First-principles data

Calculations on a sheet of BiNbS2Se2 (Pm, #6) (3L) with PBE+D3(BJ) (remark: doubtful) yield an ionization energy of 5.4 eV.